CuAgB2S4 (I-4), +2.4% biaxial strain in the (100) plane, other dimensions held by r2SCAN+D4 -> energy relative to the unstrained cell 12.59 meV/atom, mean in-plane stress, positive in tension 5.329 GPa
Bi2 Ca1 O6 Sr1 (R3, #146), ε_biax = -2.25% in the (10-10) plane by PET-MAD-S 1.6 (machine-learned potential) -> energy relative to the unstrained cell 7.217 meV/atom, mean in-plane stress, positive in tension -3.420 GPa
Au2Cu2SnSb (I4mm), +1% biaxial strain in the (001) plane by MACE-MPA-0 (machine-learned potential) -> energy relative to the unstrained cell 0.882 meV/atom, mean in-plane stress, positive in tension 0.731 GPa
Ir1 O4 Pd1 (Cmmm, #65), ε_biax = +2.25% in the (001) plane by PBEsol (remark: doubtful) -> energy relative to the unstrained cell 10.40 meV/atom, mean in-plane stress, positive in tension 6.510 GPa